DFT results

ordered BaMg2In1.5Ga0.5 (C222), Ag_In center (5-fold site), 1 in 9 by PBEsol => ΔE_sub 0.3 eV
La2W3O12 (C2/c), Ru_W center (4-fold site), 1 in 6 by BLYP (remark: doubtful: it includes the strain energy of another functional's geometry) => ΔE_sub 6.4 eV
ScTi3Fe8 (R3m), Cu substituting for Fe (site 1 of 4), 1 in 24 by PET-OMat-S (machine-learned potential) => ΔE_sub 0.5 eV
Cu2HgSnTe4 (I-42m), Ca substituting for Cu, 1 in 8 by AM05 (remark: doubtful: it includes the strain energy of another functional's geometry) => ΔE_sub -2.2 eV
ordered Mg0.375Zn0.625O (R3m), Y_Mg center (site 3 of 3), 1 in 9 by PBEsol => ΔE_sub -0.4 eV
kesterite Cu2ZnSnSe4 (I-4), I_Se center, 1 in 20 by MS0 (remark: doubtful: it includes the strain energy of another functional's geometry) => ΔE_sub 0.8 eV
Sr3GaSb3 (P21/c), Si substituting for Ga (site 1 of 2), 1 in 8 by PBEsol => ΔE_sub 1.0 eV
HfSe (I4_1md), Ti_Hf center, 1 in 18 by SevenNet-l3i5+D3(BJ) (machine-learned potential) => ΔE_sub 0.0 eV
brownmillerite Sr2In2O5 (Ima2), Ti_In center (6-fold site), 1 in 8 by r2SCAN => ΔE_sub -4.1 eV
permingeatite (Cu3SbSe4), As_Cu center (site 1 of 2), 1 in 12 by HSE06 (remark: doubtful: it includes the strain energy of another functional's geometry) => ΔE_sub 2.5 eV
CaPd2Sb (Pnma), La_Ca center, 1 in 8 by r2SCAN+SOC (remark: doubtful: it includes the strain energy of another functional's geometry) => ΔE_sub -0.6 eV
C38-type MnAlGe, Sb_Al center, 1 in 8 by rVV10 (remark: doubtful: it includes the strain energy of another functional's geometry) => ΔE_sub 1.8 eV
2H-TaS2, Sb_S center, 1 in 16 by MACE-MPA-0 (machine-learned potential) (remark: doubtful: it includes the strain energy of another functional's geometry) => ΔE_sub 1.6 eV
BiTaO4 (Pnc2), Ga_Bi center, 1 in 4 by PBEsol => ΔE_sub -0.6 eV
Ti4MoBi (C2/m), Sb substituting for Bi, 1 in 6 by HSE06 (remark: doubtful: it includes the strain energy of another functional's geometry) => ΔE_sub -1.0 eV
In2Si2O7 (Fd-3m), Fe_In center, 1 in 8 by BEEF-vdW (remark: doubtful: it includes the strain energy of another functional's geometry) => ΔE_sub 1.1 eV
Ta5Ga2C3 (R-3m), Si substituting for Ga, 1 in 8 by OFR2 (remark: doubtful: it includes the strain energy of another functional's geometry) => ΔE_sub 0.2 eV
LaYCu2O2Te2 (P4mm), As_Te center (site 1 of 2), 1 in 8 by r2SCAN+D3(BJ) => ΔE_sub 0.5 eV
CoSn2 (I4/mcm), Rh_Co center, 1 in 8 by PBEsol => ΔE_sub -0.9 eV
IrSn2 (Fm-3m), Pt_Ir center, 1 in 8 by r2SCAN => ΔE_sub -0.7 eV
SnGe5 (C222_1), B_Ge center (site 2 of 4), 1 in 20 by LDA => ΔE_sub 0.9 eV
alpha′-Ag3In, vanadium-on-Ag substitution, 1 in 24 by HSE06 (remark: doubtful) => ΔE_sub 0.4 eV
Y6In2CO (Fm-3m), N substituting for O, 1 in 4 by LDA (remark: doubtful: it includes the strain energy of another functional's geometry) => ΔE_sub 2.6 eV
ordered Mg0.5Cd0.5S (P3m1), Ag_Cd center (site 2 of 3), 1 in 9 by HSE06 (remark: doubtful: it includes the strain energy of another functional's geometry) => ΔE_sub 2.5 eV